Computed values

cubic cobalt cadmium hydride CoCdH$_{3}$ (Pm$\bar{3}$m) by r²SCAN linear response => energy width of the spin-wave dispersion from a linear-response (LR) calculation 637 meV, Weiss temperature from linear-response exchange parameters -1494 K, linear-response magnon speed 183.2 km/s
triclinic C$_{6}$Cl$_{6}$ (perchlorobenzene) (P$\bar{1}$) by r²SCAN+rVV10 => theoretical minimum vertical gap between the valence and conduction bands 3.55 eV
orthorhombic intermetallic LiNdSn$_{2}$ (Cmcm) by r2SCAN => volume per atom 24 A^3/atom
orthorhombic cesium beryllium fluoride CsBeF$_{3}$ (Pnma) by HSE06 => theoretical energy band gap 8.9 eV